Computed values

Q: What does r²SCAN give for an O atom (bonded to 2 Ga and 1 Zn; 3.87 Å from the defect) at an O vacancy holding one H (charge -1; as H on metal; the missing O was bonded to 2 In and 1 Zn; nearest metals In at 1.6 Å, In at 1.8 Å, Zn at 2.2 Å, Zn at 2.6 Å and In at 3.4 Å) in amorphous InGaZnO4 of low density (5.24 g/cm³) (remark: such values missed their lab check; a learned potential made the glass; metals trap two of the electrons, and in HSE06 such forms are almost never as stable as charge +1; the sign means little, as η is near 1)?
A: The ¹⁷O quadrupole coupling constant (C_Q) is -3.90 MHz and the ηQ is 0.95.